Calculated properties

Q: What does EAM (force field) give for PdNi$_4$ (#12)?
A: The lowest ω$_{opt}$(Γ) (< 0 if imaginary) is 121.2 cm-1.

Q: What does GGA-PBEsol give for Hf2BiAs (R-3m)?
A: The lowest ω$_{opt}$(Γ) (< 0 if imaginary) is 102.1 cm-1.